Computed values

r2SCAN run on orthorhombic HfMn4B2 [No. 65] finished: electron occupation of the 5d subshell per hafnium atom = 3.0, band center ε_5d − E_F of occupied Hf states = -3.29 eV, electron occupation of the 3d subshell per manganese atom = 5.7, band center ε_3d − E_F of occupied Mn states = -2.86 eV, electron occupation of the 2p subshell per boron atom = 2.8, band center ε_2p − E_F of occupied B states = -3.81 eV
r2SCAN run on hexagonal Gd5Sn3 [No. 193] finished: electron occupation of the 5d subshell per gadolinium atom = 2.1, band center ε_5d − E_F of occupied Gd states = -1.57 eV, electron occupation of the 4f subshell per gadolinium atom = 7.0, band center ε_4f − E_F of occupied Gd states = -5.55 eV, electron occupation of the 5s subshell per tin atom = 1.3, band center ε_5s − E_F of occupied Sn states = -7.15 eV
r2SCAN run on tetragonal Sr2PdIn7 [No. 115] finished: electron occupation of the 4d subshell per palladium atom = 9.4, band center ε_4d − E_F of occupied Pd states = -2.53 eV, electron occupation of the 5s subshell per indium atom = 1.1, band center ε_5s − E_F of occupied In states = -5.88 eV, electron occupation of the 5p subshell per indium atom = 2.3, band center ε_5p − E_F of occupied In states = -2.86 eV
r2SCAN+U run on monoclinic NaMn3V4O12 [No. 12] finished: electron occupation of the 3d subshell per manganese atom = 5.0, band center ε_3d − E_F of occupied Mn states = -4.70 eV, electron occupation of the 3d subshell per vanadium atom = 3.0, band center ε_3d − E_F of occupied V states = -3.68 eV, electron occupation of the 2p subshell per oxygen atom = 5.0, band center ε_2p − E_F of occupied O states = -4.66 eV
r2SCAN run on orthorhombic ErIrGe [No. 62] finished: electron occupation of the 4p subshell per germanium atom = 2.9, band center ε_4p − E_F of occupied Ge states = -3.72 eV
r2SCAN+U run on MnSi(BO3)2 [R-3] finished: electron occupation of the 2p subshell per oxygen atom = 5.0, centre of gravity of the occupied O 2p states with respect to the top of the valence band = -4.18 eV
r2SCAN run on DyCu4In [F-43m] finished: electron occupation of the 5d subshell per dysprosium atom = 2.5, band center ε_5d − E_F of occupied Dy states = -3.12 eV, electron occupation of the 3d subshell per copper atom = 9.7, band center ε_3d − E_F of occupied Cu states = -3.20 eV, electron occupation of the 5s subshell per indium atom = 1.2, band center ε_5s − E_F of occupied In states = -6.30 eV
r2SCAN run on tetragonal LaMg2Ga2 [No. 123] finished: electron occupation of the 4p subshell per gallium atom = 2.7, band center ε_4p − E_F of occupied Ga states = -2.01 eV
r2SCAN+rVV10 run on K3Mg2PaSe6 [C2/m] finished: electron occupation of the 3p subshell per potassium atom = 6.0, centre of gravity of the occupied K 3p states with respect to the top of the valence band = -13.06 eV, electron occupation of the 6d subshell per protactinium atom = 2.7, electron occupation of the 5f subshell per protactinium atom = 1.7, centre of gravity of the occupied Pa 5f states with respect to the top of the valence band = -0.75 eV, electron occupation of the 4p subshell per selenium atom = 5.0
r2SCAN+rVV10 run on yellow-phase CsSnI3 [No. 62] finished: electron occupation of the 5p subshell per cesium atom = 6.0, centre of gravity of the occupied Cs 5p states with respect to the top of the valence band = -7.98 eV, electron occupation of the 5s subshell per tin atom = 2.0, centre of gravity of the occupied Sn 5s states with respect to the top of the valence band = -5.37 eV, electron occupation of the 5p subshell per tin atom = 1.7, electron occupation of the 5p subshell per iodine atom = 5.4
r2SCAN run on Pt2GaGe [Pmmn] finished: electron occupation of the 5d subshell per platinum atom = 8.9, band center ε_5d − E_F of occupied Pt states = -4.01 eV, electron occupation of the 4s subshell per gallium atom = 1.3, band center ε_4s − E_F of occupied Ga states = -6.83 eV, electron occupation of the 4p subshell per gallium atom = 2.0, band center ε_4p − E_F of occupied Ga states = -4.03 eV
r2SCAN+rVV10 run on hexagonal K3As [No. 194] finished: electron occupation of the 3p subshell per potassium atom = 6.0, centre of gravity of the occupied K 3p states with respect to the top of the valence band = -14.75 eV, electron occupation of the 4s subshell per arsenic atom = 1.8, centre of gravity of the occupied As 4s states with respect to the top of the valence band = -8.45 eV, electron occupation of the 4p subshell per arsenic atom = 4.8, centre of gravity of the occupied As 4p states with respect to the top of the valence band = -0.34 eV
r2SCAN run on tetragonal TaWAl6 [No. 123] finished: electron occupation of the 5d subshell per tantalum atom = 4.5, band center ε_5d − E_F of occupied Ta states = -2.86 eV, electron occupation of the 5d subshell per tungsten atom = 5.5, band center ε_5d − E_F of occupied W states = -3.04 eV, electron occupation of the 3p subshell per aluminum atom = 2.1, band center ε_3p − E_F of occupied Al states = -4.80 eV
r2SCAN run on La3PtGa3 [Imm2] finished: electron occupation of the 4s subshell per gallium atom = 1.1, band center ε_4s − E_F of occupied Ga states = -6.19 eV, electron occupation of the 4p subshell per gallium atom = 2.2, band center ε_4p − E_F of occupied Ga states = -1.81 eV
r2SCAN+U run on rhombohedral Ni2ScAsO6 [No. 146] finished: electron occupation of the 3d subshell per nickel atom = 8.2, centre of gravity of the occupied Ni 3d states with respect to the top of the valence band = -2.62 eV, electron occupation of the 3d subshell per scandium atom = 1.2, centre of gravity of the occupied Sc 3d states with respect to the top of the valence band = -3.60 eV, electron occupation of the 4s subshell per arsenic atom = 0.7, centre of gravity of the occupied As 4s states with respect to the top of the valence band = -9.75 eV
r2SCAN run on tetragonal LiAcAgGe2 [No. 119] finished: electron occupation of the 4s subshell per germanium atom = 1.4, band center ε_4s − E_F of occupied Ge states = -8.44 eV, electron occupation of the 4p subshell per germanium atom = 3.1, band center ε_4p − E_F of occupied Ge states = -2.39 eV